Compound & Symmetry & System & Method & Result \\
\hline
MgCdS$_{2}$ & P$\bar{4}$m2, #115 & at 300 kelvin & r2SCAN & lattice component of thermal conductivity (κ$_{l}$) 9.1 W/m·K; lattice thermal conductivity κ$_{pure}$ of isotopically pure material 9.4 W/m·K; lattice contribution to the thermal conductivity with 100 nm grains 4.5 W/m·K; lattice thermal diffusivity α$_{L}$ 5.8 mm²/s; C$_{V}$ per unit volume 1.56 MJ/(m³ K); anharmonic phonon linewidth as a percentage of phonon frequency (weighted by heat capacity) 1.0 \\
AgAlSiSe$_{4}$ & I$\bar{4}$, #82 & at 600 kelvin & r2SCAN+rVV10 & phononic part of the thermal conductivity for heat flow along the crystallographic a axis 1.1 W/m·K; κ$_{lat}$ (b axis) 1.1 W/m·K; LTC along the c-axis 1.0 W/m·K \\